one Ta atom on free-standing monolayer 1H-MoS2 with one S vacancy in the upper face
functional: RPBE on r2SCAN+rVV10 geometries
remark: the same calculation in r2SCAN+rVV10 missed its lab check
energy relative to the free atom (at the transition state for passing through): -1.95 eV
energy relative to an adatom on the pristine sheet (at the transition state for passing through): 0.36 eV

Na adatom on a free-standing 1T-HfS₂ monolayer containing a single top-layer S vacancy
functional: r2SCAN+rVV10
remark: this method missed its lab check
energy relative to the free atom (at the transition state for passing through): 1.36 eV
energy relative to bulk Na (at the transition state for passing through): 2.50 eV
energy relative to an adatom on the pristine sheet (at the transition state for passing through): 3.76 eV

one Fe atom on defect-free freestanding single-layer 1T-HfS₂
functional: r2SCAN+rVV10
remark: this method missed its lab check; may not be converged
energy relative to the free atom (at the transition state for passing through): -0.39 eV
energy relative to bulk Fe (at the transition state for passing through): 4.49 eV

one Sb atom on free-standing monolayer 1H-MoS2 with a 21.8° tilt boundary of pentagons and heptagons, with Mo-Mo bonds
functional: RPBE on r2SCAN+rVV10 geometries
remark: the same calculation in r2SCAN+rVV10 missed its lab check; the saddle is unconfirmed
energy relative to the free atom (at the transition state for passing through): 1.42 eV
energy relative to an adatom on the pristine sheet (at the transition state for passing through): 1.22 eV

one Ti atom on free-standing pristine monolayer 1H-MoSe2
functional: rev-vdW-DF2 on r2SCAN+rVV10 geometries
remark: the same calculation in r2SCAN+rVV10 missed its lab check
energy relative to the free atom (at the transition state for passing through): -1.66 eV

unsupported single-layer h-BN containing one B monovacancy (V_B) with a single Br atom on it
functional: rev-vdW-DF2 on r2SCAN+rVV10 geometries
remark: r2SCAN+rVV10 missed the one such barrier measured; partly strain, at r2SCAN+rVV10's lattice constant
energy relative to the free atom (at the transition state for passing through): -0.26 eV
energy relative to ½ Br2 (at the transition state for passing through): 0.97 eV
energy relative to an adatom on the pristine sheet (at the transition state for passing through): 0.32 eV

one Mo atom on free-standing single-layer trigonal-prismatic (1H) MoS₂ with one top-face S vacancy, at 4% biaxial tensile strain
functional: r2SCAN+rVV10
remark: this method missed its lab check; the top is a crossing of two electronic states; a lower path may be missing
energy relative to the free atom (at the transition state for passing through): -2.11 eV
energy relative to bulk Mo (at the transition state for passing through): 3.88 eV
energy relative to an adatom on the pristine sheet (at the transition state for passing through): -0.43 eV

single H atom on freestanding graphene with one N-substituted nanopore (six-carbon ring removed, all 6 rim C atoms replaced)
functional: r2SCAN+rVV10
remark: not checked against measurements; roughly relaxed, and needn't be a minimum or a saddle
energy relative to the free atom (held at the neck of the widest channel): -0.04 eV

single Cu atom on free-standing ML 1T-PtSe₂ with a top-bottom Se vacancy pair at the shortest possible separation
functional: RPBE on r2SCAN+rVV10 geometries
remark: the same calculation in r2SCAN+rVV10 missed its lab check; may not be converged
energy relative to the free atom (at the transition state for passing through): -1.75 eV
energy relative to an adatom on the pristine sheet (at the transition state for passing through): -0.56 eV

one Zn atom on free-standing graphene with a six-atom hole (one ring) whose 6 rim atoms each carry one F
functional: r2SCAN+rVV10
remark: this method missed its lab check
energy relative to the free atom (at the transition state for passing through): 2.82 eV
energy relative to bulk Zn (at the transition state for passing through): 4.50 eV
energy relative to an adatom on the pristine sheet (at the transition state for passing through): 2.96 eV

one Rh atom on an ideal, vacancy-free GaS ML membrane (freestanding)
functional: RPBE on r2SCAN+rVV10 geometries
remark: the same calculation in r2SCAN+rVV10 missed its lab check; may not be converged
energy relative to the free atom (at the transition state for passing through): -1.49 eV

one Al atom on defect-free freestanding single-layer 1T-HfS₂
functional: HSE06+rVV10 on r2SCAN+rVV10 geometries
remark: the same calculation in r2SCAN+rVV10 missed its lab check; may not be converged
energy relative to the free atom (at the transition state for passing through): 1.21 eV

one Nb atom on an ideal, vacancy-free GaS ML membrane (freestanding)
functional: r2SCAN+rVV10
remark: this method missed its lab check; the top is a crossing of two electronic states; the highest hop lies on one face, not in the crossing
energy relative to the free atom (at the transition state for passing through): -1.25 eV
energy relative to bulk Nb (at the transition state for passing through): 5.51 eV

Mg single atom + V_S(top) in free-standing GaS monolayer
functional: rev-vdW-DF2 on r2SCAN+rVV10 geometries
remark: the same calculation in r2SCAN+rVV10 missed its lab check
energy relative to the free atom (at the transition state for passing through): 0.71 eV
energy relative to an adatom on the pristine sheet (at the transition state for passing through): 0.88 eV

Ru single atom + V_S(top) + V_S(bottom), same column, in free-standing 1H-WS₂ monolayer
functional: rev-vdW-DF2 on r2SCAN+rVV10 geometries
remark: the same calculation in r2SCAN+rVV10 missed its lab check; the saddle is unconfirmed
energy relative to the free atom (at the transition state for passing through): -1.56 eV
energy relative to an adatom on the pristine sheet (at the transition state for passing through): 1.31 eV

one Hf atom on free-standing monolayer 1H-MoS2 with two neighbouring empty S columns
functional: r2SCAN+rVV10
remark: this method missed its lab check
energy relative to the free atom (at the transition state for passing through): -4.78 eV
energy relative to bulk Hf (at the transition state for passing through): 1.90 eV
energy relative to an adatom on the pristine sheet (at the transition state for passing through): -1.99 eV

single Br atom on freestanding graphene with one O-substituted nanopore (six-carbon ring removed, all 6 rim C atoms replaced)
functional: HSE06-D3(BJ) on r2SCAN+rVV10 geometries
remark: r2SCAN+rVV10 missed the one such barrier measured; partly strain, at r2SCAN+rVV10's lattice constant
energy relative to the free atom (at the transition state for passing through): 0.44 eV
energy relative to ½ Br2 (at the transition state for passing through): 1.59 eV

one iridium atom on free-standing graphene with a six-atom hole (one ring) whose 6 rim atoms each carry one hydrogen atom
functional: HSE06+rVV10 on r2SCAN+rVV10 geometries
remark: the same calculation in r2SCAN+rVV10 missed its lab check
energy relative to the free atom (at the transition state for passing through): -1.43 eV
energy relative to an adatom on the pristine sheet (at the transition state for passing through): -0.25 eV

single Pt atom on free-standing ML 1T-HfSe₂ with a top-bottom Se vacancy pair at the shortest possible separation
functional: r2SCAN+rVV10
remark: this method missed its lab check; may not be converged; the empty opening is metastable
energy relative to the free atom (at the transition state for passing through): -6.83 eV
energy relative to bulk Pt (at the transition state for passing through): -0.72 eV
energy relative to an adatom on the pristine sheet (at the transition state for passing through): -2.26 eV

lone hafnium (Hf) atom on free-standing monolayer h-BN with a six-atom vacancy (one ring) singly H-terminated at each of 6 rim atoms
functional: rev-vdW-DF2 on r2SCAN+rVV10 geometries
remark: the same calculation in r2SCAN+rVV10 missed its lab check
energy relative to the free atom (at the transition state for passing through): -0.75 eV
energy relative to an adatom on the pristine sheet (at the transition state for passing through): 0.02 eV

one Nb atom on an ideal, vacancy-free InSe ML membrane (freestanding)
functional: r2SCAN+rVV10
remark: this method missed its lab check; the highest hop lies on one face, not in the crossing
energy relative to the free atom (at the transition state for passing through): -2.39 eV
energy relative to bulk Nb (at the transition state for passing through): 4.37 eV

Mo single atom + V_Se(top) in free-standing GaSe monolayer
functional: HSE06+rVV10 on r2SCAN+rVV10 geometries
remark: the same calculation in r2SCAN+rVV10 missed its lab check; the top is a crossing of two electronic states
energy relative to the free atom (at the transition state for passing through): -0.95 eV
energy relative to an adatom on the pristine sheet (at the transition state for passing through): -0.26 eV

single V adatom on suspended graphene with a tetravacancy made by removing one C atom and its three neighbours, each of its 6 edge atoms terminated by one H
functional: rev-vdW-DF2 on r2SCAN+rVV10 geometries
remark: the same calculation in r2SCAN+rVV10 missed its lab check; may not be converged
energy relative to the free atom (at the transition state for passing through): -2.26 eV
energy relative to an adatom on the pristine sheet (at the transition state for passing through): -1.00 eV

one Mg atom on free-standing monolayer h-BN with a four-atom hole (one N and its three neighbours) whose 6 rim atoms are replaced by O
functional: rev-vdW-DF2 on r2SCAN+rVV10 geometries
remark: the same calculation in r2SCAN+rVV10 missed its lab check; the saddle is unconfirmed
energy relative to the free atom (at the transition state for passing through): 0.72 eV
energy relative to an adatom on the pristine sheet (at the transition state for passing through): 0.87 eV

one Cu atom on free-standing monolayer 1H-MoSe2 with O in place of one Se of the upper face
functional: RPBE on r2SCAN+rVV10 geometries
remark: the same calculation in r2SCAN+rVV10 missed its lab check; the path crosses beside the opening
energy relative to the free atom (at the transition state for passing through): 1.54 eV
energy relative to an adatom on the pristine sheet (at the transition state for passing through): 2.22 eV

one Ti atom on defect-free freestanding single-layer 1T-PtSe₂
functional: HSE06+rVV10 on r2SCAN+rVV10 geometries
remark: the same calculation in r2SCAN+rVV10 missed its lab check; may not be converged
energy relative to the free atom (at the transition state for passing through): -3.54 eV

K/1H-TaS₂ monolayer with one upper-face S monovacancy (one K atom, no substrate)
functional: RPBE on rev-vdW-DF2 geometries
remark: the same calculation in r2SCAN+rVV10 missed its lab check
energy relative to the free atom (at the transition state for passing through): 4.04 eV
energy relative to an adatom on the pristine sheet (at the transition state for passing through): 7.03 eV

lone Sn atom on free-standing graphene with a 4-vacancy cluster comprising one C site and its three adjacent sites
functional: r2SCAN+rVV10
remark: this method missed its lab check; a lower path may be missing
energy relative to the free atom (at the transition state for passing through): -0.72 eV
energy relative to bulk Sn (at the transition state for passing through): 2.67 eV
energy relative to an adatom on the pristine sheet (at the transition state for passing through): -0.26 eV

one Cs atom on defect-free freestanding single-layer 1T-ZrS₂
functional: rev-vdW-DF2 on r2SCAN+rVV10 geometries
remark: the same calculation in r2SCAN+rVV10 missed its lab check; may not be converged
energy relative to the free atom (at the transition state for passing through): 4.22 eV

Zr adatom on freestanding h-BN monolayer with one B vacancy and 3 O substituents on its rim
functional: RPBE on r2SCAN+rVV10 geometries
remark: the same calculation in r2SCAN+rVV10 missed its lab check; the highest hop lies on one face, not in the crossing
energy relative to the free atom (at the transition state for passing through): 0.10 eV
energy relative to an adatom on the pristine sheet (at the transition state for passing through): 0.57 eV

one Sn atom on free-standing monolayer h-BN with a single B vacancy
functional: rev-vdW-DF2 on r2SCAN+rVV10 geometries
remark: the same calculation in r2SCAN+rVV10 missed its lab check; the path didn't fully converge
energy relative to the free atom (at the transition state for passing through): -3.77 eV
energy relative to an adatom on the pristine sheet (at the transition state for passing through): -3.26 eV

individual Nb atom on a free-standing 1H-MoS₂ monolayer in which O occupies one S site of the upper S plane
functional: RPBE on r2SCAN+rVV10 geometries
remark: the same calculation in r2SCAN+rVV10 missed its lab check
energy relative to the free atom (at the transition state for passing through): -0.19 eV
energy relative to an adatom on the pristine sheet (at the transition state for passing through): 1.97 eV